CoMo3 [Immm], under uniaxial strain of +0.5% in the [001] direction
functional: HSE06
magnetic moment per atom: 0.6 μB per atom

Sc2InGaN4 [P3m1], under uniaxial strain of +0.8% in the [0001] direction
functional: PBEsol
strain energy per atom: 0.202 meV per atom
uniaxial stress (tension positive): 0.727 GPa

NbInO2 [R-3m]
functional: PBEsol+DMFT
largest persistent d-electron local moment in the paramagnet: 0.177 μ_B
maximum instantaneous local moment of a d shell: 1.546 μ_B
mass enhancement factor: 1.150

LaRuGe3 [I4mm]
functional: r2SCAN
E_f: -0.7 eV atom⁻¹

BaCdF4 [Cmcm]
functional: r2SCAN+D3(BJ)
remark: doubtful: it includes the strain energy of another functional's geometry
E_f: -3.3 eV atom⁻¹

NiPtAu8 [P4/m]
functional: HISS
maximum zone-centre phonon frequency ω_max of the modelled cell: 160.0 1/cm
alloy formation enthalpy from the I4/m parent compounds PtAu4 and NiAu4: -1.871 meV per atom

Sc6Bi2PS3 [C2/m]
functional: PBEsol
B_0: 85 GPa

Si4C3Ge [Pmm2], under 3 GPa pressure
functional: HSE06
lowest zone-center optical phonon frequency (negative if imaginary): 140.6 1/cm

Cs3TaSeTe3 [R3m]
functional: PET-OMat-S (machine-learned potential)
E_f: -0.9 eV atom⁻¹

Y2Ag2Te3Se [Cm]
functional: r2SCAN
calculated density: 6.221 g/cm^3
nearest-neighbor distance averaged over all atoms: 2.842 angstrom
lattice parameter along the a axis: 9.787 angstrom
cell parameter along the b axis: 10.25 angstrom
lattice parameter c: 4.553 angstrom
β (conventional cell): 90.64 °

In2GaAlP3Sb [Cm]
functional: PBEsol
Voigt–Reuss–Hill shear modulus: 33.82 GPa
Young's modulus (Voigt–Reuss–Hill average): 86.69 GPa
maximum zone-centre phonon frequency ω_max of the modelled cell: 383.0 1/cm
alloy formation enthalpy from the R3m parent compounds In3AlP3Sb and Ga3AlP3Sb: 10.73 meV per atom
Poisson's ratio (Voigt–Reuss–Hill average): 0.282
empirical Vickers hardness estimate: 5.106 GPa

CaMgPtGe2 [I-4m2]
functional: r2SCAN+SOC
volume: 19 A^3/atom

BiSc3In2N6 [P3m1]
functional: PBEsol
electron effective mass m*: 0.44 m₀

HgCdSSe [P6_3mc], in the unit cell of HgZnSSe
functional: N12-SX
computed minimum direct band gap: 0.988 eV

AlBN2 [Pmc21]
functional: LDA
volume: 8 A^3/atom

Ti5Ga [Cmmm], under uniaxial strain of +1% in the [001] direction
functional: r2SCAN
mean density of states in a window of roughly ±0.2 eV centred on E_F: 1.203 states/eV per atom

Be2CdPbSe4 [I-4]
functional: HISS
computed bandgap: 1.5 eV

ordered Ba0.5Ca0.5As [P-6m2], under uniaxial strain of +1% in the [1-100] direction
functional: PBEsol
computed bandgap: 0.0 eV

YScGe2O7 [C2]
functional: MACE-MPA-0+D3(BJ) (machine-learned potential)
E_f: -2.8 eV atom⁻¹

Ga7P3N2Sb2 [R3m]
functional: PBEsol
lowest zone-center optical phonon frequency (negative if imaginary): 30.36 1/cm

GaAl2As3 [C2221]
functional: r2SCAN
remark: without LO-TO splitting
highest phonon wavenumber at q = 0 (without LO–TO splitting): 386 1/cm

CrMo2Pt6Zn3 [Cmmm]
functional: SevenNet-l3i5 (machine-learned potential)
remark: not the ground state; without LO-TO splitting
highest phonon wavenumber at q = 0 (without LO–TO splitting): 238 1/cm

ordered Hf0.75Ti0.25Ir [Imm2], -1.5% biaxial strain parallel to (100), zero out-of-plane strain
functional: r2SCAN
nearest-neighbor distance averaged over all atoms: 2.699 angstrom
shortest Hf nearest-neighbour distance: 2.719 angstrom
largest Hf–ligand distance in the first coordination shell: 3.472 angstrom

BaSrPtO3 [C2/m]
functional: r2SCAN
mean bond length at the Sr site for 7-fold coordination: 2.621 angstrom

Ba2HgBiSb [P2_1/m]
functional: HSE06
B_0: 29 GPa

SrIn2O4 [P2_1]
functional: HSE06
computed minimum direct band gap: 2.978 eV
experimental value: SrIn2O4 (tunnel structure, Pnma): band gap = 3.6 eV

Hf2ZrMoSi2 [Fmm2]
functional: r2SCAN
electrical resistivity at 300 K: 44 μΩ·cm

HfW [Fd-3m]
functional: HISS
remark: without LO-TO splitting
highest phonon wavenumber at q = 0 (without LO–TO splitting): 171 1/cm

Na4H4TeS3 [Cm]
functional: PBEsol
remark: without LO-TO splitting
highest phonon wavenumber at q = 0 (without LO–TO splitting): 3995 1/cm

zinc-blende BeTe, under uniaxial strain of -0.75% in the [110] direction
functional: CAM-B3LYP
computed bandgap: 5.4 eV
experimental value: unstrained BeTe (F-43m): band gap = 2.8 eV (indirect)

ordered Mg0.4Cd0.6Se [R-3m], in the unit cell of Mg2Cd3S5
functional: HSE06
computed minimum direct band gap: 1.369 eV

MgGa2PbN4 [Pmm2]
functional: PBEsol
lowest zone-center optical phonon frequency (negative if imaginary): 96.85 1/cm